* Au4 La1 Pd8 [#139]: DFT (r2SCAN) DOS at the Fermi level 0.54 per eV per atom
* Ru3 Ta1 [#62]: DFT (r2SCAN) DOS at the Fermi level 0.70 per eV per atom
* Al7 Ca3 Zn4 [#12]: DFT (r2SCAN) DOS at the Fermi level 0.33 per eV per atom
* Ag2 Ga1 Sc1 [#194]: DFT (r2SCAN) DOS at the Fermi level 0.58 per eV per atom
* Co1 Fe5 [#2]: DFT (r2SCAN) DOS at the Fermi level 0.53 per eV per atom
* Ag2 Br9 Cs3 Pu1 [#164]: r2SCAN+U DOS at the Fermi level 0.36 per eV per atom
* SrMgSi2 [Pnma]: DFT (r2SCAN) DOS at the Fermi level 0.13 per eV per atom
* ScMn4P2 [P42/mnm]: DFT (r2SCAN) DOS at the Fermi level 0.52 per eV per atom
* Al3 Mg1 Pt1 [#62]: DFT (r2SCAN) DOS at the Fermi level 0.25 per eV per atom
* La6 Rh2 Sn1 [#12]: DFT (r2SCAN) DOS at the Fermi level 0.84 per eV per atom
* Ir1 Ni1 Si2 Sr1 [#119]: DFT (r2SCAN) DOS at the Fermi level 0.48 per eV per atom
* Fe3 Pd2 Pt2 [#12]: DFT (r2SCAN) DOS at the Fermi level 0.61 per eV per atom